First-principles data

GGA-PBEsol predicts that AcNa2Se4Y (P2/m) (remark: without LO-TO splitting) has a highest Γ-point phonon frequency of 193 cm-1. r²SCAN gives SnGeSe4 (C2) (remark: without LO-TO splitting) a highest Γ-point phonon frequency of 282 cm-1. GGA-PBEsol gives Ag2SSiSrTe3 (Cm) (in the unit cell of BaAg2SiSTe3) (remark: without LO-TO splitting) a highest Γ-point phonon frequency of 482 cm-1. r²SCAN gives HfZr2C3 (P3m1) (+0.8% biaxial strain in the (0001) plane) (remark: without LO-TO splitting) a highest Γ-point phonon frequency of 669 cm-1. r²SCAN predicts that CuNb2Sb3 (P-4m2) (remark: without LO-TO splitting) has a highest Γ-point phonon frequency of 223 cm-1. LDA gives alpha-O (C2/m) (at a pressure of 1.5 GPa) (remark: without LO-TO splitting) a highest Γ-point phonon frequency of 1606 cm-1. r²SCAN gives Ba6SrCa2Zn3 (Cmm2) (+3% biaxial strain in the (001) plane, other dimensions held) (remark: without LO-TO splitting) a highest Γ-point phonon frequency of 133 cm-1. LDA predicts that Br4Rb2Te (I4/mmm) (in the unit cell of Rb2SeBr4) (remark: without LO-TO splitting) has a highest Γ-point phonon frequency of 177 cm-1.